| formula | space group | case | theory | remark | result |
|---|---|---|---|---|---|
| ZrPd3Ge4 | Pm | - | MACE-MPA-0 (machine-learned potential) | doubtful: it relaxed to a cell whose proportions differ from the given one's by over 8% | formation energy per atom -0.4 eV/atom |
| CuHfLiSn4Zr | Pmm2 | - | GGA-PBEsol | - | formation energy per atom -0.4 eV/atom |
| AlAs7Ga4In2 | R3m | - | PET-OMAD-S (machine-learned potential) | - | B0 60 GPa |
| Fe4CoAl2 | R-3m | - | v2-sregTM | - | density of states within about 0.2 eV of the Fermi energy 0.727 states/eV per atom; spin polarization near the Fermi level -17.06 %; max. atomic spin moment ms 2.167 μ_B |
| Ni3Pt5 | R-3m | - | SevenNet-0 (machine-learned potential) | - | elastic constant C44 65.74 GPa; Voigt-Reuss-Hill Poisson ratio ν_VRH 0.373; polycrystalline longitudinal sound velocity 4.467 km s⁻¹; aggregate shear-wave velocity VS 2.008 km s⁻¹; Debye temperature from elastic constants 279.6 K |
| NbTaTe | P4mm | - | vdW-DF-cx | - | density of states within about 0.2 eV of the Fermi energy 0.752 states/eV per atom |
| GeSSeSn | P21/m | ε_biax = +2% in the (001) plane, all other strains zero | r2SCAN+rVV10 | - | mean nearest-neighbour distance 2.528 Å; minimum distance from Ge to its nearest neighbors 2.424 Å; first-shell Ge bond distance (max.) 2.607 Å |
| CrNb2Ru | Fm-3m | - | r2SCAN meta-GGA | - | formation energy per atom -0.1 eV/atom |